Calculated properties

LDA predicts that WS2 (Pa-3) has an electronic density of states near the Fermi level (within about 0.4 eV) of 1.025 states/eV per atom, a VRH shear modulus G of 61.19 GPa, a polycrystalline Young's modulus (Hill) of 164.4 GPa, a VRH Poisson's ratio of 0.344, a longitudinal acoustic velocity (polycrystalline average) of 5.541 km/s and a transverse sound velocity v_t of the polycrystalline aggregate of 2.704 km/s. In the lab, WS2 (P63/mmc) shows a Young's modulus of 302.4 GPa (monolayer).
GGA-PBEsol gives InGaAs2 (P3m1) a lowest zone-center optical phonon frequency (negative if imaginary) of 43.83 cm^-1.